{"compound": "vanadium(III) nitride (VN)", "space_group": "P-6m2", "system": "substitutional Cu impurity at the N site", "method": "DFT (r2SCAN)", "Bader charge on Cu [e]": -0.49, "Cu site moment, m(Cu) [μB]": 0.15, "trace of the relaxation volume tensor [Å3]": 10.6, "nearest Cu–V separation [Å]": 2.20, "nearest Cu–N separation [Å]": 2.63}
{"compound": "TiN", "space_group": "Fm-3m", "system": "Cu migration by the interstitial mechanism", "method": "DFT (r2SCAN)", "Q_Bader(Cu), lowest-energy state [e]": 0.48, "μ(Cu) in the lowest-energy state [μB]": 0.0, "relaxation volume Ω_rel of the lowest-energy state [Å3]": 16.9, "shortest Cu-N distance in the lowest-energy state [Å]": 1.92, "shortest Cu-Ti distance in the lowest-energy state [Å]": 2.19}
{"compound": "uncovered (111) face of copper", "system": "surface Cu atom (bonded to H and 9 Cu, and to Si of the adsorbate; 0.1 Å above the adsorbate-free surface's top heavy atom; one of 2 alike) beside intact adsorbed SiH3Cl, coverage 1.14 × 10¹⁴ cm⁻²", "method": "r2SCAN on r2SCAN+rVV10 geometries", "remark": "at best metastable, as a reacted form is lower", "atoms-in-molecules (AIM) charge on Cu in the ground state [e]": -0.03, "Bader charge of Cu with the core hole (hole charge included) [e]": 0.49}
{"compound": "an extra Cu atom in amorphous Ru46W28N26", "system": "relaxed from the largest voids, mean over sites", "method": "DFT (r2SCAN)", "remark": "a learned potential made the glass", "Bader effective charge of Cu at the easiest hop's saddle, positive for electron loss [e]": 0.27, "atoms-in-molecules (AIM) volume of Cu at the saddle of the easiest diffusion jump [Å3]": 11.5, "m_Cu at the transition state (TS) of the lowest-barrier hop [μB]": 0.0, "nearest-neighbor distance of Cu at the saddle point of the lowest-barrier hop [Å]": 1.99}
{"compound": "iridium(IV) oxide (IrO2)", "space_group": "P42/mnm", "system": "Cu diffusing interstitially", "method": "DFT (r2SCAN)", "remark": "a structure wasn't relaxed in its final electronic state", "Bader charge on Cu at the saddle point [e]": 0.90, "local magnetic moment on Cu in the transition state [μB]": 0.0, "relaxation volume at the saddle point [Å3]": 9.7, "d_min(Cu-O) at the TS [Å]": 1.83}
{"compound": "interstitial Cu in amorphous Y2O3", "system": "q = +2, average of the lowest-energy sites of the cells", "method": "DFT (r2SCAN)", "remark": "a learned potential made the glass", "Bader charge on the Cu atom [e]": 1.07, "spin moment of the whole cell (N↑ − N↓) [μB]": 1}
{"compound": "Ti2AlN", "space_group": "P63/mmc", "system": "Cu diffusing interstitially", "method": "DFT (r2SCAN)", "Q_Bader(Cu), lowest-energy state [e]": -2.60, "μ(Cu) in the lowest-energy state [μB]": 0.0, "relaxation volume Ω_rel of the lowest-energy state [Å3]": 9.0, "shortest Cu-Al distance in the lowest-energy state [Å]": 2.19, "shortest Cu-Ti distance in the lowest-energy state [Å]": 2.78}
{"compound": "carborundum (SiC)", "space_group": "F-43m", "system": "interstitial copper atom at an extrinsic-type stacking fault lying in the (111) plane, defect charge of +1", "method": "DFT (r2SCAN)", "QTAIM charge q(Cu) on the minimum-energy site in or adjoining the fault [e]": 0.32, "separation between copper and its closest atom at the energetically preferred site within or adjacent to the fault [Å]": 1.964, "Bader charge of Cu far from the fault [e]": 0.32, "nearest-neighbor distance of Cu far from the fault [Å]": 1.968}
{"compound": "gallium mononitride (GaN)", "space_group": "P63mc", "system": "Cu interstitial at the (0001) I1 stacking fault, defect charge of +1", "method": "DFT (r2SCAN)", "Q_Bader(Cu), lowest-energy fault site [e]": 0.45, "d_min(Cu–X) at the minimum-energy site in the fault, X = any neighbouring atom [Å]": 2.006, "Bader charge of Cu far from the fault [e]": 0.46, "nearest-neighbor distance of Cu far from the fault [Å]": 1.991}
{"compound": "interstitial Cu in amorphous Ni55W45", "system": "seeded in the largest open-volume sites and relaxed, site-averaged", "method": "DFT (r2SCAN)", "remark": "a learned potential made the glass", "Bader effective charge of Cu at the easiest hop's saddle, positive for electron loss [e]": -0.23, "atoms-in-molecules (AIM) volume of Cu at the saddle of the easiest diffusion jump [Å3]": 11.7, "m_Cu at the transition state (TS) of the lowest-barrier hop [μB]": 0.0, "nearest-neighbor distance of Cu at the saddle point of the lowest-barrier hop [Å]": 2.25}
{"compound": "lone copper atom on a free-standing one-layer 1T-HfSe2 membrane with one missing Se atom in the top face", "system": "adsorption from the upper side, relaxed", "method": "r2SCAN+rVV10", "Bader charge on the Cu atom [e]": -0.43, "closest Cu–Hf distance [Å]": 2.75}
{"compound": "an extra Cu atom in amorphous Hf41Si11N48", "system": "relaxed from the largest voids, mean over sites", "method": "DFT (r2SCAN)", "remark": "a learned potential made the glass", "q_Bader(Cu) at the energy minimum [e]": -0.31, "Bader volume of Cu at its equilibrium site [Å3]": 16.8, "Cu magnetic moment at the energy minimum [μB]": 0.0, "nearest-neighbor distance of Cu in the relaxed structure [Å]": 2.06}